Computed values

r2SCAN+U run on Sr3Mn2O6 (I4/mmm, #139) finished: mean Sr on-site force constant = 124 N/m, mean Mn on-site force constant = 320 N/m, mean O on-site force constant = 156 N/m
r2SCAN run on RbAlF4 (Pmmn, #59) finished: mean Rb on-site force constant = 40 N/m, mean Al on-site force constant = 390 N/m, mean F on-site force constant = 148 N/m
r2SCAN+U run on Ba2Sr2Fe4O11 (Cmmm, #65) finished: mean Ba on-site force constant = 127 N/m, mean Sr on-site force constant = 112 N/m, mean Fe on-site force constant = 261 N/m, mean O on-site force constant = 125 N/m
r2SCAN+rVV10 run on BaThBr6 (Pmma, #51) finished: mean Ba on-site force constant = 71 N/m, mean Th on-site force constant = 130 N/m, mean Br on-site force constant = 62 N/m
r2SCAN run on BiSc2IrO8 (Cmmm, #65) finished: mean Bi on-site force constant = 392 N/m, mean Sc on-site force constant = 213 N/m, mean Ir on-site force constant = 714 N/m, mean O on-site force constant = 205 N/m
r2SCAN+rVV10 run on Ca(H2SO4)2(HSO4)2 (P-1, #2) finished: mean Ca on-site force constant = 146 N/m, mean H on-site force constant = 206 N/m, mean S on-site force constant = 1296 N/m, mean O on-site force constant = 431 N/m
r2SCAN run on chalcopyrite BeSiAs2 finished: mean Be on-site force constant = 132 N/m, mean Si on-site force constant = 227 N/m, mean As on-site force constant = 198 N/m
r2SCAN run on CrO(SeO4) (P-1, #2) finished: mean Cr on-site force constant = 375 N/m, mean Se on-site force constant = 866 N/m, mean O on-site force constant = 254 N/m
r2SCAN+U run on YCrO4 (I41/a) finished: mean Y on-site force constant = 189 N/m, mean Cr on-site force constant = 660 N/m, mean O on-site force constant = 228 N/m
r2SCAN+rVV10 run on RbTaCl6 (C2/c, #15) finished: mean Rb on-site force constant = 18 N/m, mean Ta on-site force constant = 315 N/m, mean Cl on-site force constant = 94 N/m
r2SCAN run on Al2S3 (Cc, #9) finished: mean Al on-site force constant = 208 N/m, mean S on-site force constant = 163 N/m
r2SCAN+U run on BiMnIrO6 (P4_2nm, #102) finished: mean Bi on-site force constant = 303 N/m, mean Mn on-site force constant = 211 N/m, mean Ir on-site force constant = 605 N/m, mean O on-site force constant = 176 N/m
r2SCAN run on CaBi2RuO8 (P2/m, #10) finished: mean Ca on-site force constant = 162 N/m, mean Bi on-site force constant = 311 N/m, mean Ru on-site force constant = 414 N/m, mean O on-site force constant = 153 N/m
r2SCAN+rVV10 run on Sr4GeTe5 (I4, #79) finished: mean Sr on-site force constant = 66 N/m, mean Ge on-site force constant = 43 N/m, mean Te on-site force constant = 67 N/m
r2SCAN run on Ti10Ga6N (P-31m, #162) finished: mean Ti on-site force constant = 146 N/m, mean Ga on-site force constant = 146 N/m, mean N on-site force constant = 167 N/m
r2SCAN+U run on SrV3O7 (Pnma, #62) finished: mean Sr on-site force constant = 112 N/m, mean V on-site force constant = 577 N/m, mean O on-site force constant = 246 N/m
r2SCAN+rVV10 run on Ruddlesden-Popper Ba3Zr2S7 (P4_2/mnm, #136) finished: mean Ba on-site force constant = 55 N/m, mean Zr on-site force constant = 178 N/m, mean S on-site force constant = 101 N/m
r2SCAN run on CaPt(BO3)2 (R-3, #148) finished: mean Ca on-site force constant = 128 N/m, mean Pt on-site force constant = 723 N/m, mean B on-site force constant = 608 N/m, mean O on-site force constant = 359 N/m
r2SCAN run on Na2CuP (Cmcm, #63) finished: mean Na on-site force constant = 34 N/m, mean Cu on-site force constant = 106 N/m, mean P on-site force constant = 124 N/m
r2SCAN+rVV10 run on Ga2SiTe (I-42d, #122) finished: mean Ga on-site force constant = 131 N/m, mean Si on-site force constant = 191 N/m, mean Te on-site force constant = 115 N/m
r2SCAN run on AuAlCr4S8 (F-43m) finished: mean Au on-site force constant = 64 N/m, mean Al on-site force constant = 168 N/m, mean Cr on-site force constant = 190 N/m, mean S on-site force constant = 161 N/m
r2SCAN+rVV10 run on HfGeS4 (Cmc21) finished: mean Hf on-site force constant = 251 N/m, mean Ge on-site force constant = 178 N/m, mean S on-site force constant = 150 N/m
r2SCAN+rVV10 run on SrThP2S8 (P4_2/mbc, #135) finished: mean Sr on-site force constant = 63 N/m, mean Th on-site force constant = 180 N/m, mean P on-site force constant = 385 N/m, mean S on-site force constant = 151 N/m
r2SCAN+U run on Na5MnO4 (Pmn2_1, #31) finished: mean Na on-site force constant = 67 N/m, mean Mn on-site force constant = 318 N/m, mean O on-site force constant = 140 N/m
r2SCAN run on SrCaN2 (C2/m, #12) finished: mean Sr on-site force constant = 102 N/m, mean Ca on-site force constant = 128 N/m, mean N on-site force constant = 226 N/m
r2SCAN run on tetragonal PbTiO3 (P4mm, #99) finished: mean Pb on-site force constant = 105 N/m, mean Ti on-site force constant = 390 N/m, mean O on-site force constant = 173 N/m
r2SCAN+U+rVV10 run on WOI3 (P4_2/mnm, #136) finished: mean W on-site force constant = 312 N/m, mean O on-site force constant = 209 N/m, mean I on-site force constant = 79 N/m
r2SCAN run on Sr6CaHf(BO3)6 (R-3, #148) finished: mean Sr on-site force constant = 111 N/m, mean Ca on-site force constant = 137 N/m, mean Hf on-site force constant = 435 N/m, mean B on-site force constant = 618 N/m, mean O on-site force constant = 302 N/m
r2SCAN run on primitive-mixed CuAu Cu2ZnSnS4 finished: mean Cu on-site force constant = 62 N/m, mean Zn on-site force constant = 102 N/m, mean Sn on-site force constant = 204 N/m, mean S on-site force constant = 147 N/m
r2SCAN+U run on orthorhombic HoMnO3 finished: mean Ho on-site force constant = 221 N/m, mean Mn on-site force constant = 339 N/m, mean O on-site force constant = 184 N/m
r2SCAN+U run on SrCoAs2O7 (P2_1/c, #14) finished: mean Sr on-site force constant = 98 N/m, mean Co on-site force constant = 176 N/m, mean As on-site force constant = 785 N/m, mean O on-site force constant = 269 N/m
r2SCAN run on Fe2VGa (Fm-3m, #225) finished: mean Fe on-site force constant = 169 N/m, mean V on-site force constant = 160 N/m, mean Ga on-site force constant = 171 N/m